Calculations on La2YAl3O9 (Cmmm, no. 65) (+1.6% biaxial strain in (001), no Poisson relaxation) with DFT (PBE) yield a mean nearest-neighbour (NN) spacing of 2.062 angstrom, a shortest Al–X distance (X in the first shell) of 1.892 angstrom and a distance from aluminum to the furthest atom in its first coordination sphere of 1.942 angstrom.
Calculations on B2 RuZr (Pm-3m, no. 221) (in the unit cell of CuZr) with DFT (PBEsol) yield a mean nearest-neighbour (NN) spacing of 2.791 angstrom and a mean bond length between the Ru site and its 8 nearest neighbours of 2.791 angstrom.
Calculations on ordered GaAs0.8Sb0.2 (R3m, no. 160) (-3% biaxial strain in (10-10), no Poisson relaxation) with DFT (PBE) yield a mean nearest-neighbour (NN) spacing of 2.448 angstrom, a shortest As–X distance (X in the first shell) of 2.421 angstrom and a distance from arsenic to the furthest atom in its first coordination sphere of 2.485 angstrom.
With DFT (PBEsol), we obtain for tetragonal silicon(IV) sulfide (in the unit cell of GeS2) a mean nearest-neighbour (NN) spacing of 2.158 angstrom and a mean bond length between the Si site and its 4 nearest neighbours of 2.158 angstrom.
Calculations on CsRbAl2BrCl5 (Imm2, no. 44) (in the unit cell of CsRbTl2BrCl5) with DFT (PBEsol) yield a mean nearest-neighbour (NN) spacing of 2.545 angstrom and a mean bond length between the Al site and its 6 nearest neighbours of 2.813 angstrom.
With DFT (PBE), we obtain for GeSi11 (Cm, no. 8) (+3.6% biaxial strain in (001), no Poisson relaxation) a mean nearest-neighbour (NN) spacing of 2.414 angstrom, a shortest Ge–X distance (X in the first shell) of 2.461 angstrom and a distance from germanium to the furthest atom in its first coordination sphere of 2.500 angstrom.
With DFT (PBEsol), we obtain for In2GaAlSbAs3 (Pmm2, no. 25) (+2% uniaxial deformation along [010], cell otherwise fixed) a mean nearest-neighbour (NN) spacing of 2.561 angstrom, a shortest Sb–X distance (X in the first shell) of 2.622 angstrom and a distance from antimony to the furthest atom in its first coordination sphere of 2.789 angstrom.
Calculations on a sheet of GeSb2Se4 with DFT (PBE) yield a mean nearest-neighbour (NN) spacing of 2.788 angstrom, a thickness d from the bottommost to the topmost atom of 10.56 angstrom, a length of lattice vector a of 4.011 angstrom and an average first-shell bond length around the Se site of 2.920 angstrom.
With DFT-LDA, we obtain for ordered ZrAs1.25P0.75 (Pm, no. 6) (+1.5% shear deformation between [010] and [100]) a mean nearest-neighbour (NN) spacing of 2.629 angstrom, a shortest As–X distance (X in the first shell) of 2.457 angstrom and a distance from arsenic to the furthest atom in its first coordination sphere of 2.968 angstrom.
With DFT (PBE), we obtain for AlBN2 (P3m1, no. 156) (-4.5% biaxial strain in (0001), no Poisson relaxation) a mean nearest-neighbour (NN) spacing of 1.633 angstrom, a shortest N–X distance (X in the first shell) of 1.510 angstrom and a distance from nitrogen to the furthest atom in its first coordination sphere of 1.875 angstrom.
With DFT (PBEsol), we obtain for an atomically thin sheet of Sn2CrWTe6 (in the unit cell of Ge2CrWTe6) a mean nearest-neighbour (NN) spacing of 2.725 angstrom, a thickness d from the bottommost to the topmost atom of 3.571 angstrom and a mean bond length between the Sn site and its 4 nearest neighbours of 2.819 angstrom.
Calculations on MgLaScO4 (I4mm, no. 107) (in the unit cell of MgLaLuO4) with DFT (PBE) yield a mean nearest-neighbour (NN) spacing of 1.994 angstrom and a mean bond length between the Sc site and its 5 nearest neighbours of 2.356 angstrom.
With DFT (PBEsol), we obtain for an atomically thin sheet of BiSbSe3 (in-plane strain: +0.75%, biaxial) a mean nearest-neighbour (NN) spacing of 2.853 angstrom, a thickness d from the bottommost to the topmost atom of 6.863 angstrom, a shortest Bi–X distance (X in the first shell) of 2.842 angstrom and a distance from bismuth to the furthest atom in its first coordination sphere of 3.054 angstrom.
Calculations on Ga3PAs2 (P3m1) (on the lattice of In3PAs2) with DFT (PBE) yield a mean nearest-neighbour (NN) spacing of 2.618 angstrom and a mean bond length between the Ga site and its 4 nearest neighbours of 2.648 angstrom.
Calculations on B2 cobalt monosilicide (in the unit cell of CoAl) with DFT (PBEsol) yield a mean nearest-neighbour (NN) spacing of 2.445 angstrom and a mean bond length between the Si site and its 8 nearest neighbours of 2.445 angstrom.
With DFT (PBEsol), we obtain for lutetium(III) fluoride (P-3c1, no. 165) (+3.6% uniaxial deformation along [0001], cell otherwise fixed) a mean nearest-neighbour (NN) spacing of 2.228 angstrom, a shortest Lu–X distance (X in the first shell) of 2.191 angstrom and a distance from lutetium to the furthest atom in its first coordination sphere of 2.392 angstrom.